DFT results

Nb₄VS₈ (P6₃/mmc, hexagonal)
functional: DFT (r2SCAN)
Nb 4d projected DOS at the Fermi level (states/eV per Nb atom): 0.81
V 3d projected DOS at the Fermi level (states/eV per V atom): 0.34
S 3p projected DOS at the Fermi level (states/eV per S atom): 0.11

PbHfBr₆ (C2/m, monoclinic)
functional: r2SCAN+rVV10
electron effective mass m*: 1.40 m₀

ThMoB₄ (Cmmm, orthorhombic)
functional: DFT (r2SCAN)
Th 6d PDOS per atom integrated over occupied states: 2.5
centroid of the occupied Th 6d PDOS (E_F = 0): -3.97 eV
Th 5f PDOS per atom integrated over occupied states: 0.6
centroid of the occupied Th 5f PDOS (E_F = 0): -2.44 eV
Mo 4d PDOS per atom integrated over occupied states: 5.0
centroid of the occupied Mo 4d PDOS (E_F = 0): -3.07 eV

B2 ZrZn
functional: DFT (r2SCAN)
DOS at E_F: 0.16 per eV per atom